orthorhombic B2 Mo1 Ni1 (#62) was studied in r2SCAN meta-GGA, where its crystal density equals 8.02 g/cm³, its energy above the convex hull of competing phases equals -4 meV per atom and its D(E_F) equals 0.28 per eV per atom.
Within HSE06 hybrid DFT, rhombohedral As1 F6 Na1 (#148) is found to have a mean atomic volume of 16 Å^3/atom.
Within r2SCAN+rVV10, harmonic, orthorhombic Au1 Cs1 Te1 (#51) (element: Te) is found to have a frequency of the lowest-lying optic mode at the Brillouin-zone centre (r²SCAN, imaginary taken as negative) of 40 1/cm, a r2SCAN maximum zone-center phonon frequency without the nonanalytic correction of 199 1/cm, a softest cell-doubling zone-boundary phonon in r2SCAN (imaginary frequencies given as negative) of 21 1/cm, a frequency of the most unstable phonon mode from r2SCAN (negative, or 0 if all modes are stable) of 0 1/cm, a maximum phonon frequency (r2SCAN) of 205 1/cm and a phonon DOS centroid (r2SCAN) of 75 1/cm.
Within r2SCAN, of the electrons alone, at long wavelengths, cubic P1 Rh1 Se1 (#198) is found to have a refractive index (RI) of 4.180 and a birefringence of 0.000.